Simulation summary

Task: estimate the r2SCAN+rVV10 result for Ti(NMe2)4 adsorbed on Mo(110), with half a layer of O in threefold hollows (2×1) (coverage 0.89 per nm², intact) (remark: at best metastable, as a reacted form is lower in r2SCAN+rVV10).
Answer: net charge of the adsorbed species by Bader partitioning 0.26 e and ΔΦ_ads -1.60 eV

Q: What does PBE0-D3(BJ)//ωB97X-D3(BJ) give for the gas-phase reaction MoO2Br2 + HOSiH2OSiH2OH → MoO(OSiH2OSiH2OH)(OH)Br2 (second reactant: a molecular model of a pair of neighbouring silanols; surface modeled: silica) (remark: not checked against measurements; the new group bends back onto the metal, which a surface may not allow)?
A: The 298 K reaction enthalpy is -48.2 kJ mol⁻¹.

Task: estimate the HSE06 result for a •N=Si2 center near the interface of Si₂N₂O on Si(001) (4.6 Å into the amorphous Si2N2O from interface 1, total charge 0, reaction: N-H + H′2 → N-H′ + HH′) (remark: one path at one site in one model; not checked against measurements).
Answer: EIS − [E(neutral passivated site) + E(H₂, gas)] 0.57 eV, transition-state energy relative to the isolated neutral passivated site and gas-phase H₂ 2.26 eV and energy of the reaction end point, taking the isolated charge-neutral passivated site plus H₂(g) as zero 0.57 eV

Q: What does r2SCAN-D4//ωB97X-D3(BJ) give for gaseous Ta(OEt)5 (name: pentaethoxotantalum) (remark: not checked against measurements; the ion is at best metastable)?
A: The adiabatic electron affinity Eea is -0.31 eV and the anion vertical detachment energy is 0.48 eV.

Q: What does r2SCAN give for tetragonal P42/nmc ZrO₂ with La and Ta substituting 3.12% and 3.12% of the cations, respectively (stress-free, one quasi-random Zr30LaTaO64 cell) (remark: the same calculation in r2SCAN+rVV10 missed its lab check)?
A: The mean static dielectric constant at fixed strain is 64.1, the minimum principal value of the static relative permittivity tensor at fixed strain is 19.1, the intermediate principal value of the clamped static dielectric tensor is 81.5 and the highest principal static k value at fixed strain is 91.5.

Task: estimate the r2SCAN+rVV10 result for a Cl atom (bonded to Ti, and to Ru of the surface; one of 2 alike) of intact adsorbed TiCl4 on clean Ru(0001) surface (coverage 0.99 per nm²).
Answer: d(Cl–Ti) 2.40 Å, d(Cl–Ru_surf) 2.51 Å and z − z(top heavy atom of the adsorbate-free surface) 2.5 Å

Task: estimate the harmonic transition-state theory on optB88-vdW//rev-vdW-DF2 result for the dissociation of adsorbed CH₂NH₂ into adsorbed CH₂NH and H on Rh(111) (remark: the same calculation in rev-vdW-DF2 missed its lab check on barriers).
Answer: log10(kf/s⁻¹) at 200 °C 0.4, log10(kf/s⁻¹) at 300 °C 2.6, log10(kf/s⁻¹) at 400 °C 4.1 and common logarithm of the rate constant of the back reaction in s⁻¹ per site, at 300 °C and unit coverages 2.6

Task: estimate the LDA result for polar orthorhombic ZrO₂ (space group 29) with a cation-site Ge fraction of 6.25% ((001) film at -1% biaxial strain, one quasi-random Zr30Ge2O64 cell, single domain, axis 1 the long one and 3 along the polarization as counted from fluorite) (remark: not checked against measurements).
Answer: 33 component of the piezoelectric stress tensor e -1.72 C/m², 31 component of the piezoelectric stress tensor e -1.26 C/m², 32 component of the piezoelectric stress tensor e -2.06 C/m², 15 component of the piezoelectric stress tensor e -0.13 C/m² and 24 component of the piezoelectric stress tensor e 0.99 C/m²

Q: What does B2GP-PLYP-D3(BJ)//ωB97X-D3(BJ) give for the gas-phase bond fission of ZrCl₃(NC₄H₈) yielding ZrCl₂(NC₄H₈) + Cl (ligand: pyrrolidino) (remark: not checked against measurements)?
A: The D_0 is 5.08 eV.

Q: What does LAK on r2SCAN geometries give for an O atom (bonded to 2 In and 1 Zn; 3.47 Å from the defect) at interstitial H (charge -1; as a hydroxyl; nearest metals Zn at 2.4 Å, Zn at 2.5 Å, In at 2.6 Å, In at 2.6 Å and In at 2.8 Å) in a-InZnO (In:Zn = 1:2) (remark: such values missed their lab check; a learned potential made the glass; it may ionize in a larger cell; metals trap two of the electrons, and in HSE06 such forms are almost never as stable as charge +1; includes a lasting rearrangement of the glass)?
A: The ¹⁷O quadrupolar coupling constant C_Q is 4.11 MHz.

Q: What does r2SCAN+rVV10 give for a surface O atom (bonded to 4 Zn; 1.7 Å below the surface's top heavy atom; one of 6 alike) of fluorinated wurtzite ZnO(0001), with 5.6 bridging F per nm² (remark: the slab has an unscreened polarization field)?
A: The O-Zn bond length (min) is 1.94 Å and the longest O-Zn bond distance is 2.04 Å.

Q: What does r2SCAN give for an O atom (bonded to 2 Ga and 1 Zn; 2.93 Å from the defect) at an O vacancy holding one H (charge +1; as H on metal; the missing O was bonded to 1 Ga and 3 Zn; nearest metals Ga at 1.7 Å, Zn at 2.0 Å, Zn at 2.3 Å, Zn at 2.6 Å and Ga at 3.8 Å) in amorphous InGaZnO4 of low density (4.75 g/cm³) (remark: such values missed their lab check; a learned potential made the glass)?
A: The ¹⁷O quadrupolar coupling constant C_Q is 4.72 MHz and the quadrupolar asymmetry parameter ηQ is 0.77.